Calculated properties

Br3 Cd1 Cs1 (space group P6$_{3}$/mmc), (10-10) face, film 13.2 angstroms in thickness by PET-MAD-S 1.6 (machine-learned potential) → surface energy σ 0.1 J/m²
ordered Ga$_{0.5}$Al$_{0.5}$Sb$_{0.75}$As$_{0.25}$ (space group R3m), (11-20) face, film 4.3 angstroms in thickness by PET-OMAD-S (machine-learned potential) → surface energy σ 0.5 J/m²
ordered Co$_{2}$Hf$_{0.5}$Zr$_{0.5}$Si$_{2}$ (space group C2/m), (010) face, film 7.5 angstroms in thickness by PW91 (remark: doubtful: it includes the strain energy of another functional's geometry) → surface energy σ 2.7 J/m²
wolframite-type ScTaO$_{4}$, (001) face, film 10.2 angstroms in thickness by PET-MAD-S 1.6 (machine-learned potential) → surface energy σ 1.5 J/m²
La1 Mg2 Ni1 (space group Cmcm), (001) face, film 16.5 angstroms in thickness by MACE-MPA-0 (machine-learned potential) → surface energy σ 1.0 J/m²
ordered Ga$_{0.5}$Al$_{0.5}$N (space group P-4m2), (100) face, film 11.0 angstroms in thickness by SevenNet-0 (machine-learned potential) → surface energy σ 1.9 J/m²
wurtzite CuCl (space group P63mc), (11-20) surface, 7.5 Å film by PBEsol → surface energy σ 0.1 J/m²
Cs2 I3 Rb1 (space group I4/mmm), (110) face, film 3.8 angstroms in thickness by PBE+D3 (remark: doubtful: it includes the strain energy of another functional's geometry) → surface energy σ 0.2 J/m²
ordered Mg$_{0.25}$Cd$_{0.5}$Zn$_{0.25}$S (space group P3m1), (11-20) face, film 6.0 angstroms in thickness by MACE-MPA-0 (machine-learned potential) → surface energy σ 0.4 J/m²
V1 W1 (space group Cmmm), (100) face, film 7.7 angstroms in thickness by PBE → surface energy σ 3.4 J/m²
InBi (space group F-43m), (110) surface, 4.7 Å film by PET-OMat-S (machine-learned potential) → surface energy σ 0.2 J/m²
Nb1 W4 (space group I4/mmm), (110) face, film 9.0 angstroms in thickness by PBEsol → surface energy σ 3.4 J/m²